Simulation summary

According to r2SCAN, Li3Ga4 [P-4m2] has a formation energy from the elements of -0.3 eV per atom.